Simulation summary

We ran HSE on O on C's site next to a vacancy of C in 3C-SiC (F-43m) (3C polytype, charge +1, spin 1/2, about Cs symmetry, nucleus: Si with 4 C at 1.88 to 1.89 Å, 3.05 Å from the atom with the most spin, mean of 2 alike) and found that its spin density integrated over the atom's Voronoi cell is 0.014 electrons, its atomic s spin population ρs (PAW sphere) is 0.002 electrons, its site-projected net spin of p character (PAW sphere) is 0.006 electrons and its d-projected spin magnetization within the atom's PAW sphere is 0.003 electrons.
When Mn at a substitutional site in diamond cubic silicon (Fd-3m, no. 227) (charge -2, spin 5/2, about Td symmetry, nucleus: Si with 4 Si at 2.33 to 2.36 Å, 3.87 Å from the atom with the most spin, mean of 12 alike) is calculated with HSE, the spin density integrated over the atom's Voronoi cell is 0.015 electrons, the atomic s spin population ρs (PAW sphere) is 0.002 electrons, the site-projected net spin of p character (PAW sphere) is 0.003 electrons and the d-projected spin magnetization within the atom's PAW sphere is 0.001 electrons.
When Cu on the Si site in quartz (silica) (P3221, no. 154) (charge +1, spin 2, about C2 symmetry, nucleus: Cu with 4 O at 1.74 to 1.99 Å, part of the defect and with the most spin) is calculated with PBEsol on HSE06 geometries (remark: a lower, rearranged state exists), the spin density integrated over the atom's Voronoi cell is 0.989 electrons.
We ran HSE on P on the N site in 2H-aluminum nitride (charge +1, spin 1/2, about C3v symmetry, nucleus: Al with 4 N at 1.86 to 1.92 Å, 4.79 Å from the atom with the most spin, mean of 3 alike) and found that its spin density integrated over the atom's Voronoi cell is 0.005 electrons, its site-projected net spin of p character (PAW sphere) is 0.003 electrons and its d-projected spin magnetization within the atom's PAW sphere is 0.001 electrons.
When Cu on Ti's site in rutile TiO2 (P42/mnm) (charge -2, spin 1/2, about C2h symmetry, nucleus: Cu with 6 O at 1.97 to 2.10 Å, part of the defect and with the most spin) is calculated with PBEsol on HSE06 geometries, the spin density integrated over the atom's Voronoi cell is 0.579 electrons.
When the Si-vacancy pair (Si_Hf–V_Hf) in baddeleyite-type hafnium oxide (charge -3, spin 1/2, about C1 symmetry, nucleus: Hf with 7 O at 2.04 to 2.24 Å, 2.21 Å from the atom with the most spin) is calculated with HSE, the spin density integrated over the atom's Voronoi cell is -0.009 electrons, the site-projected net spin of p character (PAW sphere) is -0.001 electrons and the d-projected spin magnetization within the atom's PAW sphere is -0.009 electrons.
When the Si-vacancy pair (Si_N–V_N) in beta-silicon nitride (P63/m, no. 176) (charge +1, spin 1/2, on the N site with 3 Si at a mean 1.73 Å and the N site with 3 Si at a mean 1.74 Å, about C1 symmetry, nucleus: Si with 3 N at 1.73 Å, with the most spin) is calculated with r2SCAN on HSE06 geometries, the spin density integrated over the atom's Voronoi cell is 0.286 electrons.
When O on the P site in zinc-blende gallium phosphide (F-43m, no. 216) (charge 0, spin 1/2, about C3v symmetry, nucleus: P with 4 Ga at 2.35 to 2.36 Å, 2.36 Å from the atom with the most spin, mean of 3 alike) is calculated with r2SCAN on HSE06 geometries, the spin density integrated over the atom's Voronoi cell is 0.053 electrons.
We ran PBEsol on HSE06 geometries on Ti on the Hf site in HZO (HfZrO4) (Pc, no. 7) (polar orthorhombic phase, Hf and Zr in alternate (001) planes, charge +2, spin 1, about C1 symmetry, nucleus: Zr with 7 O at 2.10 to 2.23 Å, 2.19 Å from the atom with the most spin) (remark: a lower, rearranged state exists) and found that its spin density integrated over the atom's Voronoi cell is -0.011 electrons.
We ran HSE on an interstitial C atom in zinc-blende gallium arsenide (charge +1, spin 1/2, about C2v symmetry, nucleus: Ga with 4 As at 2.43 to 2.46 Å, 3.47 Å from the atom with the most spin, mean of 4 alike) and found that its spin density integrated over the atom's Voronoi cell is 0.029 electrons, its atomic s spin population ρs (PAW sphere) is 0.008 electrons, its site-projected net spin of p character (PAW sphere) is 0.020 electrons and its d-projected spin magnetization within the atom's PAW sphere is 0.002 electrons.
When an interstitial H atom in zinc-blende SiGe (an ordered alloy, charge 0, spin 1/2, about C3v symmetry, nucleus: Si with 4 Ge at 2.40 to 2.41 Å, 6.11 Å from the atom with the most spin, mean of 3 alike) is calculated with PBEsol on HSE06 geometries (remark: this charge is never the stable one; probably depends on the cell's size; sensitive to the k-mesh), the spin density integrated over the atom's Voronoi cell is 0.008 electrons.
We ran DD-PBE0 on HSE06 geometries on Cu on Ga's site in wurtzite GaN (P63mc) (charge 0, spin 1, about Cs symmetry, nucleus: Cu with 4 N at 1.96 to 1.99 Å, part of the defect and with the most spin) and found that its spin density integrated over the atom's Voronoi cell is 0.806 electrons.
When the vacancy-H pair (V_Hf–H_i) in hafnium silicate (HfSiO4) (I41/amd, no. 141) (charge 0, spin 1/2, about C1 symmetry, nucleus: Si with 4 O at 1.60 to 1.70 Å, 1.7 Å from the atom with the most spin) is calculated with r2SCAN on HSE06 geometries (remark: this charge is never the stable one), the spin density integrated over the atom's Voronoi cell is -0.010 electrons.
We ran PBEsol on HSE06 geometries on interstitial H in hexagonal La2O3 (P-3m1) (charge 0, spin 1/2, about D3d symmetry, nucleus: La with 7 O at 2.35 to 2.75 Å, 4.81 Å from the atom with the most spin, mean of 6 alike) (remark: this charge is never the stable one) and found that its spin density integrated over the atom's Voronoi cell is 0.005 electrons.
We ran r2SCAN on HSE06 geometries on an In monovacancy in bixbyite indium oxide (charge 0, spin 1/2, on the In site with 6 O at a mean 2.19 Å, about C2 symmetry, nucleus: O with 1 O at 1.31 Å and 1 In at 2.47 Å, with the most spin, mean of 2 alike) and found that its spin density integrated over the atom's Voronoi cell is 0.467 electrons.
We ran DD-PBE0 on HSE06 geometries on the Si-vacancy pair (Si_Al–V_O) in α-alumina (R-3c, no. 167) (charge 0, spin 1/2, about C1 symmetry, nucleus: Si with 3 O at 1.78 to 1.93 Å, part of the defect and with the most spin) (remark: this charge is never the stable one) and found that its spin density integrated over the atom's Voronoi cell is 0.251 electrons.